Computed values

Q: What does HSE06-D3//r²SCAN+rVV10 give for Mo(CO)6 adsorption on Si0.5Ge0.5(100), each dimer OH-terminated at Si and H-terminated at Ge, in an alternating (zigzag) arrangement along the row (molecularly adsorbed at 0.82 per nm²) (remark: not checked against measurements; one random arrangement of the alloy)?
A: The E<sub>ad</sub> (negative values indicate attraction to the surface) is -0.69 eV.

Task: estimate the r²SCAN+rVV10//rev-vdW-DF2 result for atomically adsorbed iodine on C-covered Al<sub>3</sub>Ta(110) (Al-terminated, initial C coverage 9.3 per nm²) (1.4 nm² cell) (remark: the same calculation in rev-vdW-DF2 missed its lab check on clean surfaces; the surface itself rearranges; the layer has a lower arrangement that the search missed; the search may have missed a lower arrangement of the layer; may include a further rebuilding of the surface).
Answer: adsorption energy, with more negative values meaning stronger binding -3.91 eV

Q: What does optB88-vdW//rev-vdW-DF2 give for Ru(acac)2(CO)2 adsorbed on Al-terminated RuAl(100) (acac: acetylacetonate) (remark: the same calculation in rev-vdW-DF2 missed its lab check)?
A: The adsorption energy, with more negative values meaning stronger binding is -4.86 eV.

Q: What does rev-vdW-DF2//r²SCAN+rVV10 give for Ta(NMe2)5 adsorbed on hydroxylated monoclinic HfO2(001), with 7.6 bridging OH per nm² (coverage 0.95 per nm², intact) (remark: not checked against measurements)?
A: The E<sub>ad</sub> (negative values indicate attraction to the surface) is -0.91 eV.

Q: What does RPBE//rev-vdW-DF2 give for Si<sub>2</sub>H<sub>6</sub> adsorbed on the CH<sub>3</sub>-precovered, Si-terminated C54-TiSi<sub>2</sub>(111) surface (10.3 CH<sub>3</sub>/nm²) (1.36 nm² cell) (remark: the same calculation in rev-vdW-DF2 missed its lab check on clean surfaces; the surface itself rearranges; the layer rearranges into a lower form than its reference; an adsorbed state may be short-lived; the layer has a lower arrangement that the search missed; may include a further rebuilding of the surface)?
A: The adsorption energy, with more negative values meaning stronger binding is 0.18 eV.

Task: estimate the rev-vdW-DF2 result for CH3 adsorbed on Al-terminated γ-TiAl(110) precovered with 17.5 Al per nm² (1.37 nm² cell) (remark: this method missed its lab check on clean surfaces).
Answer: adsorption energy, with more negative values meaning stronger binding -2.17 eV and adsorption energy relative to that on the clean surface (positive = destabilized) -0.30 eV

Q: What does RPBE//rev-vdW-DF2 give for RhCl(CO)2 adsorbed on Si-terminated MnP-type RhSi(011) (axes b < a < c) precovered with 20.2 Rh per nm² (1.58 nm² cell) (remark: the same calculation in rev-vdW-DF2 missed its lab check on clean surfaces; the surface itself rearranges; an adsorbed state may be short-lived; it may split as it lands)?
A: The adsorption energy, with more negative values meaning stronger binding is -3.17 eV.

Task: estimate the r²SCAN+rVV10//rev-vdW-DF2 result for Si-terminated Mo<sub>5</sub>Si<sub>3</sub>(110) slab with adsorbed cyclo[CH(SiI<sub>3</sub>)CHCHCHCH] (remark: the same calculation in rev-vdW-DF2 missed its lab check; some starts fell apart, so it may be short-lived).
Answer: adsorption energy, with more negative values meaning stronger binding -2.02 eV and formation energy w.r.t. HI(g) + SiH<sub>4</sub>(g) + CH<sub>4</sub>(g) + H<sub>2</sub>(g) 2.47 eV

Q: What does rev-vdW-DF2 give for Ru(Me-amd)2(CO)2 adsorbed on Ru(10-15) precovered with 11.8 H per nm² (1.69 nm² cell, Me-amd: N,N'-dimethylacetamidinate) (remark: this method missed its lab check on clean surfaces; an adsorbed state may be short-lived)?
A: The adsorption energy, with more negative values meaning stronger binding is -4.27 eV and the adsorption energy relative to that on the clean surface (positive = destabilized) is 1.40 eV.

Q: What does r²SCAN+rVV10 give for GeH<sub>4</sub> on the unpassivated (10-10) face of wurtzite ZnO (coverage 0.75 per nm², intact) (remark: not checked against measurements; at best metastable, as a reacted form is lower in r2SCAN+rVV10)?
A: The E<sub>ad</sub> (negative values indicate attraction to the surface) is -0.54 eV.

Q: What does RPBE//rev-vdW-DF2 give for CH<sub>3</sub>C(CH<sub>3</sub>)NCHCH<sub>2</sub> adsorbate on Ni<sub>2</sub>Al<sub>3</sub>(10-11), Al-terminated (remark: the same calculation in rev-vdW-DF2 missed its lab check)?
A: The adsorption energy, with more negative values meaning stronger binding is -1.65 eV and the formation energy E<sub>f</sub> with respect to gaseous CH<sub>4</sub>, NH<sub>3</sub> and H<sub>2</sub> is 4.85 eV.

Task: estimate the RPBE//rev-vdW-DF2 result for WCl6 adsorbed on Si-terminated tetragonal WSi2(112) precovered with 3.2 N(CH3)2 per nm² (1.24 nm² cell) (remark: the same calculation in rev-vdW-DF2 missed its lab check on clean surfaces; it may split as it lands).
Answer: adsorption energy, with more negative values meaning stronger binding -0.16 eV

Task: estimate the rev-vdW-DF2//r²SCAN+rVV10 result for SiH2(NHtBu)2 adsorbed on α-cristobalite SiO2(101) with 4.9 F per nm² (coverage 0.61 per nm², intact) (remark: not checked against measurements).
Answer: E<sub>ad</sub> (negative values indicate attraction to the surface) -0.51 eV

Task: estimate the optB88-vdW//rev-vdW-DF2 result for Rh(EtCp)(cod) adsorbed on Rh(111) precovered with 10.2 H per nm² (1.57 nm² cell, cod: 1,5-cyclooctadiene) (remark: the same calculation in rev-vdW-DF2 missed its lab check on clean surfaces).
Answer: adsorption energy, with more negative values meaning stronger binding -1.50 eV and adsorption energy relative to that on the clean surface (positive = destabilized) 0.13 eV

Task: estimate the optB88-vdW//rev-vdW-DF2 result for SiCl<sub>4</sub> adsorbed on a Co/Si-terminated CoSi(100) slab already carrying 1.3 iPr-amd per nm² (1.56 nm² cell, iPr-amd: N,N'-diisopropylacetamidinate) (remark: the same calculation in rev-vdW-DF2 missed its lab check on clean surfaces).
Answer: adsorption energy, with more negative values meaning stronger binding -0.66 eV

Task: estimate the rev-vdW-DF2 result for NH3 adsorbed on Mo(321) precovered with 6.3 I per nm² (1.11 nm² cell) (remark: this method missed its lab check on clean surfaces).
Answer: adsorption energy, with more negative values meaning stronger binding -1.00 eV and adsorption energy relative to that on the clean surface (positive = destabilized) 0.18 eV